Computed values

Q: What does PBEsol ΔSCF on r2SCAN+rVV10 geometries give for a C atom (bonded to 2 H, C and S) of intact adsorbed EtSH on amorphous HfO2 with 6.7 OH per nm² (coverage 0.84 per nm²) (remark: its lab check passed, but had no case like this; one small patch, and a learned potential made the glass)?
A: The core-level C 1s binding energy (from the vacuum level of the adsorbate-free surface, calibrated to one measured line) is 290.33 eV.

Q: What does RPBE ΔSCF on r2SCAN+rVV10 geometries give for a C atom (bonded to H and 2 C; one of 4 alike) of intact adsorbed benzotriazole on Mo(110) with one threefold-site O atom per two top-layer Mo atoms (2×1 periodicity) (coverage 0.89 per nm²) (remark: its lab check passed, but had no case like this)?
A: The core-level C 1s binding energy (from the Fermi level, calibrated to one measured line) is 284.21 eV.

Q: What does PBEsol ΔSCF on r2SCAN+rVV10 geometries give for a C atom (in C10H10Co2O4; bonded to O and Co, and to Rh of the surface) of reacted dicobalt hexacarbonyl tert-butylacetylene (split into C10H10Co2O4 (on Rh) and 2 × CO (on Rh)) on bare Rh(111) (coverage 1.01 per nm²) (remark: its lab check passed, but had no case like this; other products may be lower)?
A: The core-level C 1s binding energy (from the Fermi level, calibrated to one measured line) is 285.53 eV.

Task: estimate the r2SCAN ΔSCF on r2SCAN+rVV10 geometries result for a C atom (bonded to 3 H and N; C-N 1.36 Å; one of 2 alike) of intact adsorbed HfCp(NMe2)3 on Ir(111)-(2×2) with 0.25 ML of O in fcc sites (coverage 0.98 per nm²) (remark: its lab check passed, but had no case like this).
Answer: core-level C 1s binding energy (from the Fermi level, calibrated to one measured line) 284.72 eV

Q: What does PBEsol ΔSCF on r2SCAN+rVV10 geometries give for a C atom (in a molecule with no bond to the surface; bonded to 3 H and Si; one of 3 alike) of intact adsorbed SiMe3(NEt2) on SiO$_{2}$ (amorphous, 4.1 surface OH per nm²) (coverage 0.69 per nm²) (remark: its lab check passed, but had no case like this; one small patch, and a learned potential made the glass; the surface is metastable, as it has a lower form; at best metastable, as a reacted form is lower)?
A: The core-level C 1s binding energy (from the vacuum level of the adsorbate-free surface, calibrated to one measured line) is 289.57 eV.

Q: What does HSE06 ΔSCF on r2SCAN+rVV10 geometries give for a C atom (bonded to 2 H and 2 C; one of 2 alike) of intact adsorbed butanal on amorphous Si$_{3}$N$_{4}$ with NH$_{2}$ and NH surface densities of 4.3 and 4.3 nm⁻², respectively (coverage 0.86 per nm²) (remark: its lab check passed, but had no case like this; one small patch, and a learned potential made the glass; the surface is metastable, as it has a lower form; at best metastable, as a reacted form is lower)?
A: The core-level C 1s binding energy (from the vacuum level of the adsorbate-free surface, calibrated to one measured line) is 289.57 eV.

Q: What does r2SCAN ΔSCF on r2SCAN+rVV10 geometries give for a C atom (bonded to H, 2 C and Ru; one of 5 alike) of intact adsorbed (benzene)(1,3-cyclohexadiene)ruthenium on TiN(100) (clean surface) (coverage 0.86 per nm²) (remark: its lab check passed, but had no case like this; partly dissociated, with a bond stretched by over 18%)?
A: The core-level C 1s binding energy (from the Fermi level, calibrated to one measured line) is 284.49 eV.

Task: estimate the PBEsol ΔSCF on r2SCAN+rVV10 geometries result for a C atom (in CH3Ga; bonded to 3 H and Ga) of reacted GaMe3 (split into CH3Ga (on Al and N) and 2 × CH3 (on Al)) on AlN(10$\bar{1}$0) (clean surface) (coverage 1.08 per nm²) (remark: its lab check passed, but had no case like this; other products may be lower).
Answer: core-level C 1s binding energy (from the vacuum level of the adsorbate-free surface, calibrated to one measured line) 289.57 eV

Task: estimate the PBEsol ΔSCF on r2SCAN+rVV10 geometries result for a C atom (in C8H20N2Si; bonded to N and 3 C; C-N 1.51 Å, C-C 1.52 to 1.53 Å) of reacted SiH2(NHtBu)2 (split into C8H21N2Si (on Ru) and H (on Ru)) on clean Ru(0001) surface (coverage 0.63 per nm²) (remark: its lab check passed, but had no case like this; other products may be lower).
Answer: core-level C 1s binding energy (from the Fermi level, calibrated to one measured line) 286.06 eV

Q: What does r2SCAN ΔSCF on r2SCAN+rVV10 geometries give for a C atom (in C13H17HfO; bonded to H, 2 C and Hf; C-C 1.45 to 1.46 Å, C-Hf 2.49 Å) of the adsorbed product of the step O-H* + Hf(MeCp)2Me(OMe) → O-Hf(MeCp)2(OMe)* + CH4 on hydroxylated α-Al2O3(0001), with 15.3 bridging OH per nm² (coverage 0.73 per nm²) (remark: its lab check passed, but had no case like this; the product may have lower forms)?
A: The core-level C 1s binding energy (from the vacuum level of the adsorbate-free surface, calibrated to one measured line) is 286.95 eV.

Task: estimate the RPBE ΔSCF on r2SCAN+rVV10 geometries result for a C atom (bonded to 3 H and C) of gaseous trifluoroacetylacetone (enol) (Htfac) (isolated molecule).
Answer: core-level C 1s binding energy (from the vacuum level, calibrated to one measured line) 291.60 eV and core-level C 1s binding-energy shift (relative to C bonded to 4 H in gaseous CH4) 0.76 eV

Q: What does r2SCAN ΔSCF on r2SCAN+rVV10 geometries give for a C atom (bonded to 2 H and 2 C; one of 4 alike) of gaseous 1,5-cyclooctadiene (cod) (isolated molecule)?
A: The core-level C 1s binding energy (from the vacuum level, calibrated to one measured line) is 290.46 eV, the core-level C 1s binding-energy shift (relative to C bonded to 4 H in gaseous CH4) is -0.38 eV, the initial-state part of the C 1s shift (relative to C bonded to 4 H in gaseous CH4) is 0.55 eV and the final-state (screening) part of the C 1s shift (relative to C bonded to 4 H in gaseous CH4) is -0.93 eV.

Task: estimate the PBEsol ΔSCF on r2SCAN+rVV10 geometries result for a C atom (bonded to H and 2 N; C-N 1.32 to 1.34 Å) of intact adsorbed 1,2,4-triazole on clean Cu(111) surface (coverage 1.14 per nm²) (remark: its lab check passed, but had no case like this; a charge-transfer final state, so the main line may lie higher).
Answer: core-level C 1s binding energy (from the Fermi level, calibrated to one measured line) 286.49 eV

Q: What does r2SCAN ΔSCF on r2SCAN+rVV10 geometries give for a C atom (bonded to 3 C and Pt) of intact adsorbed Pt(MeCp)Me3 on uncovered (111) face of CoSi$_{2}$ with a terminal silicon–cobalt–silicon trilayer (coverage 0.91 per nm²) (remark: its lab check passed, but had no case like this)?
A: The core-level C 1s binding energy (from the Fermi level, calibrated to one measured line) is 285.09 eV.

Task: estimate the HSE06 ΔSCF on r2SCAN+rVV10 geometries result for a C atom (in C8H24N4Ta; bonded to 3 H and N; one of 8 alike) of reacted Ta(NMe2)5 (split into C6H18N3Ta (on Si) and 2 × C2H6N (on Si)) on unpassivated silicon (100) in the p(2×2) tilted-dimer structure (coverage 0.85 per nm²) (remark: its lab check passed, but had no case like this; other products may be lower).
Answer: core-level C 1s binding energy (from the vacuum level of the adsorbate-free surface, calibrated to one measured line) 291.37 eV

Q: What does HSE06 ΔSCF on r2SCAN+rVV10 geometries give for a C atom (in C2H5; bonded to 3 H and C) of reacted InEt3 (split into C4H10In (on O) and C2H5 (on In)) on clean amorphous InGaZnO$_{4}$ surface (coverage 0.86 per nm²) (remark: its lab check passed, but had no case like this; one small patch, and a learned potential made the glass; other products may be lower)?
A: The core-level C 1s binding energy (from the vacuum level of the adsorbate-free surface, calibrated to one measured line) is 290.95 eV.

Q: What does PBEsol ΔSCF on r2SCAN+rVV10 geometries give for a C atom (bonded to 3 H and N) of intact adsorbed HNEtMe on RuAl(110) (clean surface) (coverage 1.00 per nm²) (remark: its lab check passed, but had no case like this)?
A: The core-level C 1s binding energy (from the Fermi level, calibrated to one measured line) is 285.70 eV.

Q: What does PBEsol ΔSCF on r2SCAN+rVV10 geometries give for a C atom (bonded to 3 C and Ru; one of 2 alike) of gaseous bis(ethylcyclopentadienyl)ruthenium (Ru(EtCp)2) (isolated molecule) (remark: its lab check passed, but lacked some of these elements)?
A: The core-level C 1s binding energy (from the vacuum level, calibrated to one measured line) is 290.12 eV and the core-level C 1s binding-energy shift (relative to C bonded to 4 H in gaseous CH4) is -0.72 eV.

Q: What does r2SCAN ΔSCF on r2SCAN+rVV10 geometries give for a C atom (in C2H6In; bonded to 3 H and In; one of 2 alike) of reacted InMe3 (split into C2H6In (on Ge) and CH3 (on Ge)) on unpassivated germanium (100) in the p(2×2) tilted-dimer structure (coverage 0.78 per nm²) (remark: its lab check passed, but had no case like this; other products may be lower)?
A: The core-level C 1s binding energy (from the vacuum level of the adsorbate-free surface, calibrated to one measured line) is 288.47 eV.

Task: estimate the r2SCAN ΔSCF on r2SCAN+rVV10 geometries result for a C atom (bonded to 3 H and N; one of 4 alike) of intact adsorbed Hf(NEtMe)4 on bare m-ZrO$_{2}$($\bar{1}$11) surface (coverage 0.75 per nm²) (remark: its lab check passed, but had no case like this).
Answer: core-level C 1s binding energy (from the vacuum level of the adsorbate-free surface, calibrated to one measured line) 289.98 eV

Q: What does PBEsol ΔSCF on r2SCAN+rVV10 geometries give for a C atom (bonded to 2 F, and to O and Mg of the surface) of intact adsorbed CF2 on MgO(100) (clean surface) (coverage 0.71 per nm²) (remark: its lab check passed, but had no case like this; at best metastable, as a reacted form is lower)?
A: The core-level C 1s binding energy (from the vacuum level of the adsorbate-free surface, calibrated to one measured line) is 293.05 eV.

Q: What does HSE06 ΔSCF on r2SCAN+rVV10 geometries give for a C atom (in C4H12NSi; bonded to 3 H and Si; one of 2 alike) of reacted SiMe2(NMe2)2 (split into C4H12NSi (on Ge and Si) and C2H6N (on Si)) on bare Si$_{0.5}$Ge$_{0.5}$(100) in the p(2×2) buckled-dimer reconstruction (coverage 0.82 per nm²) (remark: its lab check passed, but had no case like this; one random arrangement of the alloy; other products may be lower)?
A: The core-level C 1s binding energy (from the vacuum level of the adsorbate-free surface, calibrated to one measured line) is 289.71 eV.

Q: What does PBEsol ΔSCF on r2SCAN+rVV10 geometries give for a C atom (bonded to H and 2 C; C-C 1.35 to 1.46 Å; the higher in binding energy of 2 such) of gaseous 1-ethylcyclopentadiene (EtCpH) (isolated molecule)?
A: The core-level C 1s binding energy (from the vacuum level, calibrated to one measured line) is 290.16 eV and the core-level C 1s binding-energy shift (relative to C bonded to 4 H in gaseous CH4) is -0.68 eV.